crystal  symmetry  functional  shear modulus G [GPa]  Young's modulus of elasticity [GPa]
Mn₇SnN₂  No. 123  DFT (r2SCAN)  66  162